Simulation summary

When ZrMnGe2 (P4/nmm) is calculated with r2SCAN (remark: doubtful), the magnetic moment is 0.6 Bohr magnetons per atom.

When a neutral missing barium atom in LiBaBi (P4/nmm) (24-atom cell) is calculated with r2SCAN, the mean outward displacement of first-shell atoms from the defect site is -0.087 Å and the largest displacement magnitude among host-lattice atoms is 0.354 Å.

When the (110) surface plane of BaAu₂Si (I4₁/amd) (5.6 Å film) is calculated with LAK (remark: doubtful: it includes the strain energy of another functional's geometry), the surface energy per unit area is 0.5 J/m².

When the (100) surface plane of Ba₃GeO (Pnma) (7.5 Å film) is calculated with HSE06, the valence band maximum below the vacuum level is 1.9 eV.

When the (010) surface plane of K₂HgCl₄ (C2/m) (4.2 Å film) is calculated with WC, the valence band maximum below the vacuum level is 6.9 eV.

When CoIrSb₂P₂ (Pc) is calculated with PET-OMat-S+D3(BJ) (machine-learned potential), the G_VRH is 88.70 GPa, the Hill-averaged Young's modulus is 221.7 GPa, the highest zone-center phonon frequency of the computed cell is 462.8 cm-1, the enthalpy of mixing ΔH_mix from the P21/c end members IrSbP and CoSbP is 26.04 meV per atom, the ν (Hill average) is 0.250 and the aggregate compressional wave velocity VP is 5.453 km/s.

When a (100) film of TaSiP (about 8 Å thick (on the ordered crystal's own axes), with W for the outermost Ta) is calculated with PBEsol, the work function is 4.8 eV.

We ran HSE06 on the (111) surface plane of cubic rubidium hexaiodopalladate (6.4 Å film) and found that its electron affinity (EA) is 5.0 eV.

When the (100) surface plane of Hf₂CuIn (I4/mmm) (6.6 Å film) is calculated with r2SCAN, the work function is 4.2 eV.

We ran r2SCAN on neutral tantalum on the niobium site in ordered Ta₀.₅Nb₀.₅Ge₂ (C2/m) (48-atom cell) and found that its mean outward displacement of first-shell atoms from the defect site is 0.001 Å and its largest displacement magnitude among host-lattice atoms is 0.005 Å.

When a neutral missing oxygen atom (site 6 of 7) in rubidium hexatitanate (C2/m) (42-atom cell, from the pure elements) is calculated with SevenNet-l3i5 (machine-learned potential), the defect formation enthalpy ΔHf is 5.5 eV.

We ran HSE12s on the (100) surface of ZrNbGa (I4/mmm) (7.6 Å film) (remark: doubtful: it includes the strain energy of another functional's geometry) and found that its surface energy per unit area is 2.3 J/m².